First-principles data

gas-phase protonolysis TS for IrF6 + CH3CH2OH → Ir(CH3CH2O)F5 + HF, on the quartet potential energy surface; ωB97X-D3(BJ); imaginary frequency magnitude 148 cm⁻¹; sum of Hirshfeld atomic charges Σq over the fragment from reactant 1 -0.38 e; spin density summed over the first reactant's atoms 1.98
gas-phase protolysis MoHCp(CO)3 + HCl → MoHCl(CO)3 + CpH; transition-state theory with Eckart tunneling on ωB97M-V//ωB97X-D3(BJ) (remark: this method missed its lab check on rates); log10(k_∞/k_coll) at 100 °C -25.6; log10(k_∞/k_coll) at 200 °C -21.0; log10(k_∞/k_coll) at 300 °C -18.0; log10(k_∞/k_coll) at 400 °C -15.8